Crystal & Space group & System & Theory & Computed band gap [eV] \\
\hline
CdSnAsP & C2 & C2 order with 67% unlike pairs & DFT-r2SCAN & 0.00 \\
Nb$_3$AlN$_2$ & P6$_3$/mmc, no. 194 & -3% biaxial strain parallel to (0001) & HISS & 0.00 \\
chalcopyrite BeCN$_2$ & - & - & DFT-r2SCAN & 4.35 \\
C$_4$H$_6$N$_4$O$_3$Te$_2$ & P-1, no. 2 & - & rVV10 & 2.10 \\